According to r2SCAN, Hf2ZnAl in Amm2 has a plasma frequency of 4.72 eV, a rms Fermi velocity of 5.20 ×10⁵ m/s, a resistivity times mean free path of 11.9 ×10⁻¹⁶ Ω m², a lowest plasma frequency of 3.66 eV, a highest plasma frequency of 6.29 eV and a resistivity times mean free path along best axis of 7.10 ×10⁻¹⁶ Ω m².
According to r2SCAN, La4Zn2N in C2/m has a plasma frequency of 2.86 eV, a rms Fermi velocity of 3.31 ×10⁵ m/s, a resistivity times mean free path of 21.0 ×10⁻¹⁶ Ω m², a lowest plasma frequency of 2.41 eV, a highest plasma frequency of 3.45 eV and a resistivity times mean free path along best axis of 15.0 ×10⁻¹⁶ Ω m².